Simulation summary

crystal, space group, system, theory, result
CdTiAs2, R3m, -, PET-OMAD-S (machine-learned potential), elastic constant C44 6.78 GPa; ν_VRH 0.341; longitudinal acoustic velocity (polycrystalline average) 3.076 km s⁻¹; polycrystalline shear wave velocity 1.513 km s⁻¹; elastic-constant Debye temperature T_D 175.2 K
AgCu2Sn, Amm2, -1.5% equibiaxial strain in (100), DFT (PBEsol), longest Cu–X distance (X = first-shell neighbor) 2.965 Å
HfVCSi, R3m, at 20 gigapascals, DFT (PBEsol), mean Fermi velocity ⟨v_F⟩ 2.931 10⁵ m/s; spin polarisation near the Fermi level 1.37 %; maximum atom-resolved spin moment 0.239 μB
RuCrO4, Pc, -, PBE+U, atomic volume 10.6 Å³/atom